Calculated properties

We ran PBEsol + Landauer transport on asymmetric coincidence boundary in fcc Rh (Σ27, 35.4°, (1 -4 1)∥(-11 -4 5)) with an C interstitial (site 2 of 129, sorted from most to least stable with an ML potential, 1.09 solute atoms nm⁻²) (remark: the same calculation in r2SCAN missed its lab check on pure metals' clean boundaries) and found that its RA_doped − RA_clean is 0.008 fΩ m², its Sharvin-corrected specific resistance is 0.464 fΩ m², its mean reflection coefficient for electrons arriving from the (1 -4 1) grain is 52.2 %, its mean reflection coefficient for electrons arriving from the (-11 -4 5) grain is 51.8 % and its Landauer G/A is 1.122 ×10¹⁵ S/m².

When a 5-atom Re cluster on the bare α-Al2O3(0001) surface (lowest-lying isomer found, unreacted with the support) is calculated with rev-vdW-DF2 (remark: the same calculation in r2SCAN+rVV10 missed its lab check), the E_b/n relative to isolated adatoms (positive = attractive) is 3.80 eV, the energy to remove one atom from the cluster as an isolated adatom is 4.95 eV, the ΔE per atom relative to bulk metal is 2.97 eV, the binding energy per atom relative to free atoms (positive = bound) is 5.11 eV and the splitting energy into 3-atom + 2-atom adsorbed clusters is 4.87 eV.

When N on O's site in amorphous In-Zn oxide (In:Zn = 5:1) (at an O site originally bonded to Zn at 1.86 Å, Zn at 1.98 Å, In at 2.04 Å) is calculated with HSE06 (relaxed in HSE06) (remark: a learned potential made the glass; not checked against measurements, and a related check on crystals missed; the RPA puts such levels lower in energy; one site in one model), the trap depth E_c − E_t (1+/1-) is 0.00 eV.

We ran scalar-relativistic ωB97M-V on an isolated neutral Ar–Ca atom pair (most stable electronic state found, E = 0 for the dissociated atoms) (remark: not checked against measurements) and found that its interaction potential at an internuclear distance of 0.2 Å is 7100.2 eV, its interaction potential at an internuclear distance of 0.25 Å is 4566.3 eV, its interaction potential at an internuclear distance of 0.3 Å is 3074.4 eV, its interaction potential at an internuclear distance of 0.35 Å is 2110.1 eV, its interaction potential at an internuclear distance of 0.4 Å is 1501.4 eV and its interaction potential at an internuclear distance of 0.45 Å is 1105.8 eV.